We ran HSE06+D3 on C6H6Se4 (P21) (at 2 gigapascals) and found that its cell length a is 6.199 Å, its lattice parameter b is 9.229 Å, its c is 7.165 Å, its D_calc is 3.242 g/cc, its average distance from each atom to its closest neighbor is 1.333 Å and its minimum first-shell distance around H is 1.083 Å.
When Al3CuAg2Mo2 (P4mm) is calculated with r2SCAN, the cell length a is 3.812 Å, the c is 8.345 Å, the D_calc is 7.563 g/cc and the average distance from each atom to its closest neighbor is 2.688 Å.